Computed values

rutile tin(IV) oxide in P4_2/mnm, substitutional silicon impurity at the oxygen site; hybrid DFT (HSE06) (remark: this charge state isn't settled); Si displacement from the ideal lattice site, charge state +6: 1.71 Å; Si displacement from the ideal lattice site, charge state +4: 1.74 Å